optB88-vdW//rev-vdW-DF2 gives the reaction MoH((CH3)3CN)2Cl* → Mo((CH3)3CN)2Cl* + H* on Mo(110) (remark: the same calculation in rev-vdW-DF2 missed its lab check; a ligand is bound by another atom than usual) an ETS − EIS, with the adsorbed reactant as initial state of 0.55 eV.
r²SCAN+rVV10//rev-vdW-DF2 gives the reaction CH3CH2CH2* → CH3CH2CH* + H* on Ru(10-15) (remark: the same calculation in rev-vdW-DF2 missed its lab check) an ETS − EIS, with the adsorbed reactant as initial state of 0.53 eV.
rev-vdW-DF2 gives Rh(acac)2* → Rh(acac)* + acac* on Rh(111) (acac: acetylacetonate) (remark: this method missed its lab check; DFT didn't follow the whole path) an ETS − EIS, with the adsorbed reactant as initial state of 1.12 eV.